1. rutile TiO2, Hg_Ti, charge -1, spin 1/2, about Ci symmetry, nucleus: Ti with 6 O at 1.91 to 1.99 Å, 3.56 Å from the atom with the most spin, mean of 2 alike: DFT-HSE06 (remark: this charge is never the stable one) principal ⁴⁷Ti hyperfine value (smallest in size) 0.08 MHz, principal ⁴⁷Ti hyperfine value (middle in size) 0.37 MHz, principal ⁴⁷Ti hyperfine value (largest in size) -0.75 MHz, core-polarization part of the isotropic ⁴⁷Ti hyperfine coupling 0.01 MHz